Within EAM (force field), Pd3Pt5 [R-3m, no. 166] is found to have a V/N of 15 A^3/atom.
Within HSE06, SnSrSe3 [Pm-3m, no. 221] is found to have a V/N of 29 A^3/atom.